At the DFT-r2SCAN level, La3MgNi3 [Cmcm] shows a bare Drude plasma energy of 2.79 eV, a minimum unscreened plasma energy over polarizations of 2.53 eV, a position of the lowest plasmon resonance of 11.56 eV, a negative of the ratio of the real to the imaginary part of the permittivity at 633 nm of 0.01, a solar absorptance of an opaque sample of 39 % and a T_vis of a 10 nm film of 20 %. At the DFT-r2SCAN level, Hf2SiAs3 [P-4m2] shows a bare Drude plasma energy of 3.92 eV, a minimum unscreened plasma energy over polarizations of 1.98 eV, a position of the lowest plasmon resonance of 19.77 eV, a solar absorptance of an opaque sample of 48 %, a T_vis of a 10 nm film of 24 % and a width of the hyperbolic frequency range of 0.00 eV. At the DFT-r2SCAN level, VRhZn [P4/nmm] shows a bare Drude plasma energy of 2.69 eV, a minimum unscreened plasma energy over polarizations of 1.39 eV, a position of the lowest plasmon resonance of 12.16 eV, a solar absorptance of an opaque sample of 38 %, a T_vis of a 10 nm film of 13 % and a width of the hyperbolic frequency range of 0.00 eV. At the DFT-r2SCAN level, ErNi4Cd [F-43m] shows a bare Drude plasma energy of 3.73 eV, a position of the lowest plasmon resonance of 9.01 eV, a negative of the ratio of the real to the imaginary part of the permittivity at 633 nm of 0.68, a solar absorptance of an opaque sample of 37 %, a T_vis of a 10 nm film of 30 % and an average interband dielectric loss factor ε″ over the 800–2500 nm band of 53. According to DFT-r2SCAN, NbNi4In [Cmcm] has a bare Drude plasma energy of 3.15 eV, a minimum unscreened plasma energy over polarizations of 2.31 eV, a position of the lowest plasmon resonance of 14.22 eV, a solar absorptance of an opaque sample of 38 %, a T_vis of a 10 nm film of 12 % and a width of the hyperbolic frequency range of 0.00 eV. At the r2SCAN+rVV10 level, Sc2BiTe [R3m] shows a bare Drude plasma energy of 2.24 eV, a minimum unscreened plasma energy over polarizations of 1.57 eV, a position of the lowest plasmon resonance of 15.89 eV, a solar absorptance of an opaque sample of 59 %, a T_vis of a 10 nm film of 34 % and a width of the hyperbolic frequency range of 0.05 eV. At the DFT-r2SCAN level, CaPdAu2 [P4/mmm] shows a bare Drude plasma energy of 5.36 eV, a minimum unscreened plasma energy over polarizations of 4.15 eV, a negative of the ratio of the real to the imaginary part of the permittivity at 633 nm of 0.90, a solar absorptance of an opaque sample of 35 %, a T_vis of a 10 nm film of 41 % and a width of the hyperbolic frequency range of 0.00 eV. According to DFT-r2SCAN, Ca2AgAu7 [P-4m2] has a bare Drude plasma energy of 4.87 eV, a minimum unscreened plasma energy over polarizations of 4.19 eV, a position of the lowest plasmon resonance of 9.63 eV, a negative of the ratio of the real to the imaginary part of the permittivity at 633 nm of 0.57, a solar absorptance of an opaque sample of 38 % and a T_vis of a 10 nm film of 41 %. At the DFT-r2SCAN level, ScRh2Ga [Fm-3m] shows a bare Drude plasma energy of 3.02 eV, a position of the lowest plasmon resonance of 14.34 eV, a negative of the ratio of the real to the imaginary part of the permittivity at 633 nm of 0.09, a solar absorptance of an opaque sample of 46 %, a T_vis of a 10 nm film of 33 % and an average interband dielectric loss factor ε″ over the 800–2500 nm band of 37. According to DFT-r2SCAN, Sc2FePd [P4/mmm] has a bare Drude plasma energy of 5.27 eV, a minimum unscreened plasma energy over polarizations of 4.74 eV, a position of the lowest plasmon resonance of 11.52 eV, a negative of the ratio of the real to the imaginary part of the permittivity at 633 nm of 0.38, a solar absorptance of an opaque sample of 41 % and a T_vis of a 10 nm film of 36 %. According to r2SCAN+rVV10, TlCuSbSe3 [P2_1/m] has a bare Drude plasma energy of 2.15 eV, a minimum unscreened plasma energy over polarizations of 1.27 eV, a position of the lowest plasmon resonance of 15.18 eV, a solar absorptance of an opaque sample of 61 %, a T_vis of a 10 nm film of 33 % and a width of the hyperbolic frequency range of 0.00 eV. According to DFT-r2SCAN, Ag3In2Ga [Cmcm] has a bare Drude plasma energy of 7.30 eV, a minimum unscreened plasma energy over polarizations of 7.17 eV, a position of the lowest plasmon resonance of 10.07 eV, a negative of the ratio of the real to the imaginary part of the permittivity at 633 nm of 1.3, a solar absorptance of an opaque sample of 20 % and a T_vis of a 10 nm film of 22 %.